Calculations on a (101) slab of SnGaMg₄ (about 11 Å thick ({111} on the underlying cubic axes), with Li for the outermost Mg) with MS1 yield a calculated energy gap of 0.00 eV.
With WC, we obtain for the Al₂BaTe₄(101) surface [P4/nbm, #125] (7.8 Å film) an electron affinity (EA) of 3.10 eV.
With r²SCAN, we obtain for a Sc atom occupying a Cd lattice site (ScCd) in stannite CdCu₂SiTe₄ [I4̄2m, #121] (1 in 4) a lattice parameter a of 6.177 Å, a unit-cell edge length c of 11.80 Å, an average distance from the dopant site to its 4 nearest neighbors of 2.827 Å and a lattice volume change on a per-atom basis of 0.511 %.
Calculations on a neutral missing Ba atom (VBa) in CoFeBaP₂ [I4̄m2, #119] (25-atom cell) with r²SCAN yield an average displacement of first-nearest-neighbor atoms away from the defect site of -0.037 Å and a maximum atomic displacement in the host lattice of 0.220 Å.
With GGA-PBEsol, we obtain for a (101) film of LaRu2Sb2 (about 8 Å thick (on the ordered crystal's own axes), with Bi for the outermost Sb) an average distance from each atom to its closest neighbor of 2.637 Å, a vertical height h between the lowest and highest atoms of 8.123 Å and a shortest interatomic distance between a substituted site and the remainder of the film of 2.730 Å.
With vdW-DF3-opt1, we obtain for the CuPdSrAsSb(100) surface [P4/nmm, #129] (6.8 Å film) (remark: doubtful: it includes the strain energy of another functional's geometry) a surface energy per unit area of 0.88 J m-2.
Calculations on a W atom occupying a Sc lattice site (WSc) in Sc₂C [P3̄m1, #164] (1 in 18) with MS1 (remark: doubtful: it includes the strain energy of another functional's geometry) yield a substitutional energy of 1.32 eV.
With HSEsol, we obtain for a neutral missing O atom (VO) (site 1 of 2) in TaCa₃O₆ [R3̄, #148] (40-atom cell) an electronic density of states near the Fermi level (within about 0.4 eV) of 0.558 states/eV per atom.
With GGA-PBEsol, we obtain for a vanadium atom occupying an Al lattice site in L21 AlRu₂Nb (1 in 8) a substitutional energy of 1.77 eV.
Calculations on CuIr₂La₂ [Immm, #71] with optB88-vdW (remark: doubtful: it includes the strain energy of another functional's geometry) yield an enthalpy of formation of -0.62 eV per atom.
Calculations on PtMn₂Ti [P4/mmm, #123] with r²SCAN yield a lattice parameter a of 3.860 Å and a unit-cell edge length c of 3.962 Å.
Calculations on Ag3MnF7 [Cm] with PET-OMat-S (machine-learned potential) (remark: without LO-TO splitting) yield a highest phonon wavenumber at q = 0 (without LO–TO splitting) of 558 cm⁻¹.
Calculations on a neutral Se vacancy (site 1 of 3) in SrY4Se5 [R-3m] (30-atom cell) with TM yield an electronic density of states near the Fermi level (within about 0.4 eV) of 0.451 states/eV per atom.
With LDA, we obtain for a Ru atom occupying an Ir lattice site (RuIr) in PtIrCaSi₂ [Cmme, #67] (1 in 6) (remark: doubtful: it includes the strain energy of another functional's geometry) a substitutional energy of 0.60 eV.
With AM05, we obtain for a neutral missing Sn atom (VSn) (next to 6 S) in a sheet of ordered SnTe₀.₂₅S₁.₇₅ (36-atom cell) (remark: doubtful) an electron affinity (EA) of 5.39 eV.
With HISS, we obtain for the (100) surface of Ba3Au4 [Immm] (10.9 Å film) a calculated energy gap of 0.00 eV.
Calculations on CoZr₂Ge [P2₁/m, #11] with HSE06 yield an electronic density of states near the Fermi level (within about 0.2 eV) of 0.752 states/eV per atom.
Calculations on a neutral Sn-on-Pt antisite defect (SnPt) (11-fold site) in SnAlPt₅ [P4/mmm, #123] (28-atom cell, from the pure elements) with SevenNet-l3i5 (machine-learned potential) yield a formation enthalpy of 0.61 eV.
With r²SCAN, we obtain for an Ag atom occupying a Rh lattice site (AgRh) (site 2 of 3) in NiRh₄Sr₂Sb₃ [C222, #21] (1 in 12) a lattice parameter a of 6.259 Å, a lattice parameter b of 6.314 Å, a unit-cell edge length c of 10.68 Å, an average distance from the dopant site to its 4 nearest neighbors of 2.740 Å and a lattice volume change on a per-atom basis of 1.474 %.
With HSE06, we obtain for Pd₃Sr₂ [Cmce, #64] (remark: doubtful: it includes the strain energy of another functional's geometry) an enthalpy of formation of -0.74 eV per atom.
Calculations on a Sn atom occupying an In lattice site (SnIn) in InHf₃N [Cmcm, #63] (1 in 6) with HSE12s yield an electronic density of states near the Fermi level (within about 0.4 eV) of 0.388 states/eV per atom.
Calculations on a Pb atom occupying a Si lattice site (PbSi) (site 2 of 2) in ordered TiPtGe₀.₂₅Si₀.₇₅ [I4̄2m, #121] (1 in 6) with LAK (remark: doubtful: it includes the strain energy of another functional's geometry) yield a substitutional energy of 1.92 eV.
Calculations on a Na atom occupying an As lattice site (NaAs) in Ag₃AsO₄ [P4̄3n, #218] (1 in 4) with GGA-PBEsol yield an electronic density of states near the Fermi level (within about 0.4 eV) of 0.439 states/eV per atom.
Calculations on the Al₂Ta₄CN(112̄0) surface [P3̄m1, #164] (7.5 Å film) with GGA-PBEsol yield a surface energy per unit area of 2.79 J m-2.
Calculations on Ge₃Si₂C [P3m1, #156] with GGA-PBEsol yield a bulk modulus B of 92 GPa.
Calculations on a neutral Mg-on-Cu antisite defect (MgCu) in Cu₂Mg₂Ca [C2/m, #12] (45-atom cell) with GGA-PBEsol yield an electronic density of states near the Fermi level (within about 0.4 eV) of 0.457 states/eV per atom.
With MS-PBEl, we obtain for Mo substituting for Ti in TiPd2Au4 [C2/m] (1 in 4) an electronic density of states near the Fermi level (within about 0.4 eV) of 0.461 states/eV per atom.
Calculations on Bi substituting for S (site 1 of 4) in RbSbS2 [P-1] (1 in 16) with GGA-PBEsol yield a calculated occupied-unoccupied gap of 0.198 eV.
With GGA-PBEsol, we obtain for a neutral Li-on-Sb antisite defect (LiSb) in Li₂NaSb [Fm3̄m, #225] (32-atom cell, from the pure elements) (remark: doubtful) a formation enthalpy of 3.47 eV.
Calculations on a P atom occupying a N lattice site (PN) (site 3 of 3) in Ga₂NAs [Pm, #6] (1 in 6) with HSE06 yield an electronic density of states near the Fermi level (within about 0.4 eV) of 0.044 states/eV per atom.
Calculations on the Nb₂S(100) surface [P4/nmm, #129] (5.0 Å film) with r²SCAN yield a surface energy per unit area of 1.88 J m-2.
Calculations on a Bi atom occupying a Te lattice site (BiTe) (site 3 of 4) in SnHfTe₄ [P3m1, #156] (1 in 16) with rVV10 (remark: doubtful: it includes the strain energy of another functional's geometry) yield a substitutional energy of 1.55 eV.